First-principles data

formula	symmetry	theory	remark	result
AgZr2	I4/mmm, tetragonal	the RPA on formation and cohesion (on PBEsol's orbitals)	from hcp Zr	compound formation energy from RPA total energies -0.12 eV/atom
FeMnRbSe3	Ama2, orthorhombic	r²SCAN+rVV10	-	net spin moment 0.0 μB/atom
palladium selenate	C2/c, monoclinic	r2SCAN meta-GGA	-	density 4.50 g/cm^3; atomization energy per atom 3.55 eV/atom
Re3CeB2	P6/mmm, hexagonal	r2SCAN meta-GGA	-	density 14.32 g/cm^3; energy relative to competing phases 162 meV/atom; atomization energy per atom 6.70 eV/atom; density of states at the Fermi energy 0.98 per eV per atom